Calculated properties

- Ti substituting for Ni at the Σ3 (111)[1-10] symmetric tilt grain boundary in fluorite NiSi2, most stable site, one solute atom per 0.88 nm²: r2SCAN meta-GGA (remark: a lower, rearranged form isn't counted) r_min(Ti–Si) measured from the solute 2.48 angstrom, r_min(Ti–Ni) measured from the solute 2.83 angstrom, net Bader charge of the Ti solute 1.28 e, atomic volume of the Ti solute (Voronoi) 16.9 Å³